## V<sub>5</sub>MnSi<sub>2</sub> (P-4m2)
r2SCAN results
remark: metallic, and in good metals electrons carry most of the heat
bulk-to-shear modulus ratio: 1.41
P-wave velocity V<sub>P</sub>: 7.50 km s⁻¹
shear-wave speed c<sub>s</sub>: 4.52 km s⁻¹
average acoustic velocity: 5.00 km s⁻¹
Debye temperature T<sub>D</sub>: 643 K
minimum phonon thermal conductivity: 1.7 W/mK

## Cs2RbAlSb2 (Ibam)
r2SCAN+rVV10 results
bulk-to-shear modulus ratio: 1.85
P-wave velocity V<sub>P</sub>: 2.44 km s⁻¹
shear-wave speed c<sub>s</sub>: 1.37 km s⁻¹
average acoustic velocity: 1.52 km s⁻¹
Debye temperature T<sub>D</sub>: 131 K
minimum phonon thermal conductivity: 0.24 W/mK